Calculated properties

compound  case  theory  remark  result
wet-etch step in which aqueous H2O2 breaks the Ge-O bond of the GeO cluster model Ge(OH)-OGeOH while keeping its own O-O bond  1 M etchant, 3 more waters treated explicitly, associative channel  PBE0-D3(BJ)/SMD//B3LYP-D4  this method missed its lab check; the change with temperature is unreliable  base-10 logarithm of the per-bond Eyring rate in s⁻¹ at 80 °C and an etchant concentration of 1 mol L⁻¹ 6.9
amorphous In-Zn-O with In:Zn = 2:1  O atom (neighbours Zn at 2.02 Å (which has 4 O), In at 2.10 Å (5 O), In at 2.25 Å (6 O), In at 2.28 Å (6 O); 2.65 Å from the defect) at an O vacancy holding one H (charge +1; as H on metal; the missing O was bonded to 3 In and 1 Zn; nearest metals In at 2.0 Å, Zn at 2.2 Å, In at 2.2 Å, In at 2.7 Å and Zn at 3.3 Å)  HSE06 ΔSCF on r2SCAN geometries  not checked against measurements; a learned potential made the glass; without the cell's charged background, about 0.2 eV higher per unit of positive charge  oxygen 1s core-level binding energy minus its mean value in the film without defects 0.39 eV